DFT results

| Compound | Functional | Closest Ni separation at the energetically most favourable adsorption site [Å] | Height above the topmost atom of the clean surface at the most stable adsorption site [Å] | Bader charge at the preferred adsorption site [e] | Hirshfeld spin moment (absolute value) of the adsorbed atom at its global-minimum adsorption site [μB] | Energy in the hcp hollow less that in the fcc hollow [eV] |
|---|---|---|---|---|---|---|
| lone Ag adatom on 1.5% biaxially compressed Ni(111) | RPBE | 2.63 | 2.19 | 0.07 | 0.00 | 0.009 |